Computed values

Crystal & Space group & System & Functional & Remark & Principal ⁴³Ca hyperfine value (smallest in size) [MHz] & Principal ⁴³Ca hyperfine value (middle in size) [MHz] & Principal ⁴³Ca hyperfine value (largest in size) [MHz] \\
\hline
wurtzite AlN & P6$_{3}$mc & substitutional Be impurity at the Al site adjacent to a substitutional Ca impurity at the Al site, charge -1, spin 1/2, about C1 symmetry, nucleus: Ca with 5 N at 2.18 to 2.92 Å, part of the defect, 2.21 Å from the atom with the most spin & DFT-HSE06 & the isotropic part lacks core polarization & -17.7 & -17.8 & -41.0 \\